Calculated properties

formula; space group; theory; atomic volume [A^3/atom]
Au₄BaCa₂; Immm; DFT (PBE); 27
half-Heusler PdSbTi; -; DFT (PBE); 20
GeI₃Li; R3̄; optB86b-vdW; 33
braggite PdPt₃S₄; -; DFT (r2SCAN); 17
B₂O₆S; C2; r2SCAN+rVV10; 9
CNb₂; P3̄m1; DFT (r2SCAN); 14
ZrICl4; C2; optB86b-vdW; 33
HLaPt₂Zn₂; I4/mmm; DFT (r2SCAN); 17
ordered GaI₀.₅Cl₃.₅; C2; r2SCAN+D4; 34
Al₂CO; R3̄m; DFT (r2SCAN); 9
SmMo2Si2C; P4/mmm; DFT (r2SCAN); 16
Ca₃Sn₄Te₇; R3; r2SCAN+rVV10; 32